tetragonal rutile tin(IV) oxide, Ti_Sn defect, charge +1, spin 1/2, about C2v symmetry, nucleus: Sn with 6 O at 2.06 to 2.09 Å, 4.2 Å from the atom with the most spin, mean of 4 alike | PBEsol on HSE06 geometries (remark: the isotropic part lacks core polarization) | Fermi contact term of the ¹¹⁹Sn hyperfine interaction: 18.8 MHz | A_dip(¹¹⁹Sn) (A∥ = A_iso + 2A_dip): -0.26 MHz